Computed values

According to MACE-MPA-0 (machine-learned potential), SrCuAlSi₂ [#119] has a lowest Γ-point phonon frequency excluding acoustic modes (imaginary reported as negative) of 54.40 cm⁻¹.
At the rVV10 level, WNb3SSe7 [P3m1] shows a lowest Γ-point phonon frequency excluding acoustic modes (imaginary reported as negative) of 10.95 cm⁻¹.
According to DFT (PBEsol), beta-PtO₂ (ε_[001] = -3%, uniaxial) has a lowest Γ-point phonon frequency excluding acoustic modes (imaginary reported as negative) of 178.8 cm⁻¹.
According to optB88-vdW, ZrAgAl₂ [#123] has a lowest Γ-point phonon frequency excluding acoustic modes (imaginary reported as negative) of 100.2 cm⁻¹.
According to DFT (PBEsol), ordered Hg₀.₂₅Mg₀.₇₅S [#160] has a lowest Γ-point phonon frequency excluding acoustic modes (imaginary reported as negative) of 30.38 cm⁻¹.
At the PET-OMat-S (machine-learned potential) level, Sc₃Zn₂Ga [#164] (ε_biax = +0.8% in the (0001) plane) shows a lowest Γ-point phonon frequency excluding acoustic modes (imaginary reported as negative) of 100.0 cm⁻¹.
According to DFT (PBEsol), CaHfSb₂ [#160] (fixed CaTiSb₂ cell) has a lowest Γ-point phonon frequency excluding acoustic modes (imaginary reported as negative) of 122.5 cm⁻¹.
At the PET-OMat-S (machine-learned potential) level, CaLaYAg [#99] shows a lowest Γ-point phonon frequency excluding acoustic modes (imaginary reported as negative) of 65.57 cm⁻¹.